When an O atom (bonded to 1 In, 1 Ga and 1 Zn; 2.37 Å from the defect) at interstitial H (charge -1; as a hydroxyl; nearest metals Zn at 2.5 Å, In at 2.7 Å, In at 2.7 Å, Zn at 3.1 Å and In at 3.3 Å) in low-density a-InGaZnO4 (ρ = 5.24 g/cm³) is calculated with r2SCAN meta-GGA (remark: not checked against measurements; a learned potential made the glass; it may ionize in a larger cell; metals trap two of the electrons, and in HSE06 such forms are almost never as stable as charge +1; includes a lasting rearrangement of the glass; without the cell's charged background, about 0.2 eV higher per unit of positive charge; with the core hole its sign may differ), the O 1s BE shift (initial state only) vs. mean O BE of the defect-free film is -0.53 eV and the defect-induced initial-state shift in the O 1s binding energy of the same atom is -0.15 eV.